First-principles data

CuGeSTe (space group #160) | PBE (remark: doubtful: it includes the strain energy of another functional's geometry) | ΔHf: -0.03 eV per atom